Calculations on the band of the rock of CH3 bonded to Si (the highest in wavenumber of 3 such; 3 modes per cell) at the reacting site before the step O-SiMe3* + AlMe3 → O-AlMe2* + SiMe4 (earlier: SiMe3(NMe2) binds at O-H and loses NMe2 as HNMe2) on α-cristobalite SiO2(101) with 4.9 single silanols per nm² (1.6 nm² cell) with GGA-PBEsol (remark: not checked against measurements; rough, from few k-points) yield an IR intensity per cell summed over both in-plane directions of 370 km/mol. With rev-vdW-DF2, we obtain for the band of the wag of NH2 bonded to Hf and Si (one mode per cell) at the reacting site after the step N-Hf(NH2)(NEtMe)2* + NH3 → N-Hf(NH2)2(NEtMe)* + HNEtMe (earlier: Hf(NEtMe)4 binds at N-H and loses NEtMe as HNEtMe, then NH3 replaces the grafted group's NEtMe with NH2, releasing HNEtMe) on β-Si₃N₄(0001) with 6.0 NH₂/nm² and 6.0 NH/nm² (simulation cell of 1.5 nm²) (remark: not checked against measurements; the product may have lower forms) an integrated IR absorption intensity per cell, polarised along the surface normal of 43 km/mol.